[r2SCAN+rVV10] BiSc2AlTe5 (space group P21/m): theoretical density = 5.40 g/cm³, decomposition energy (negative if stable) = 26 meV per atom, crystal binding energy relative to isolated atoms = 3.98 eV atom⁻¹
[HSE06] Na21CdZr12O35(NO2) (space group Pm): theoretical density = 4.15 g/cm³
[r2SCAN] TiWN3 (space group Cmcm), nonmagnetic calculation: theoretical density = 8.07 g/cm³, crystal binding energy relative to isolated atoms = 6.28 eV atom⁻¹, density of states at the Fermi level = 0.088 per eV per atom
[r2SCAN+U] HTT lanthanum cuprate: theoretical density = 7.12 g/cm³, decomposition energy (negative if stable) = 28 meV per atom [lab value: La2CuO4 (Cmce): density = 7.03 g/cm³ (single crystal, annealed in N2)]
[r2SCAN] Mg2TiNbO5N (space group P-1): theoretical density = 4.37 g/cm³, decomposition energy (negative if stable) = 40 meV per atom, crystal binding energy relative to isolated atoms = 6.13 eV atom⁻¹
[r2SCAN+rVV10] In2GeTe4 (space group P-3): theoretical density = 5.87 g/cm³, decomposition energy (negative if stable) = 19 meV per atom, crystal binding energy relative to isolated atoms = 3.07 eV atom⁻¹
[r2SCAN] Ba4CuO4 (space group P4/nmm): theoretical density = 6.03 g/cm³, decomposition energy (negative if stable) = 138 meV per atom, crystal binding energy relative to isolated atoms = 4.92 eV atom⁻¹, density of states at the Fermi level = 0.08 per eV per atom
[r2SCAN] ZrSi3 (space group Pmma): theoretical density = 4.08 g/cm³, decomposition energy (negative if stable) = 301 meV per atom, crystal binding energy relative to isolated atoms = 5.12 eV atom⁻¹, density of states at the Fermi level = 0.28 per eV per atom
[r2SCAN+rVV10] Nb2VS4 (space group P-31m): theoretical density = 5.10 g/cm³, decomposition energy (negative if stable) = 11 meV per atom, crystal binding energy relative to isolated atoms = 5.78 eV atom⁻¹
[r2SCAN+rVV10] Ga2Ge3Bi5 (space group P1): theoretical density = 7.98 g/cm³, decomposition energy (negative if stable) = 62 meV per atom, crystal binding energy relative to isolated atoms = 3.04 eV atom⁻¹, density of states at the Fermi level = 0.18 per eV per atom
[r2SCAN] Be2GaAl5Si2N10 (space group P21): theoretical density = 3.59 g/cm³, decomposition energy (negative if stable) = 34 meV per atom
[r2SCAN] ZrCo3Ga2 (space group P-3m1): theoretical density = 8.52 g/cm³, decomposition energy (negative if stable) = 36 meV per atom, crystal binding energy relative to isolated atoms = 4.58 eV atom⁻¹, density of states at the Fermi level = 0.28 per eV per atom